{"compound": "zinc-blende ZnSe", "space_group": "F-43m", "system": "interstitial Si", "method": "DD-RSH-CAM", "Si–Zn nearest-neighbour bond length for charge +2 [Å]": 2.68, "Si–Se nearest-neighbour bond length for charge +1 [Å]": 2.36, "Si–Se nearest-neighbour bond length for charge 0 [Å]": 2.18, "Si–Se nearest-neighbour bond length for charge -1 [Å]": 2.27, "Si–Zn nearest-neighbour bond length for charge -2 [Å]": 2.28}